Q: What does LAK on r2SCAN geometries give for a Ga atom (bonded to 4 O; to 5 O without the defect; 2.50 Å from the defect) at an O vacancy (charge +2; the missing O was bonded to 2 In and 2 Ga; nearest metals In at 2.3 Å, Ga at 2.5 Å, In at 2.6 Å, Ga at 3.0 Å and Ga at 3.3 Å) in low-density a-InGaZnO4 (ρ = 5.53 g/cm³) (remark: such values missed their lab check; a learned potential made the glass)?
A: The ⁷¹Ga quadrupolar coupling constant C_Q is -22.1 MHz.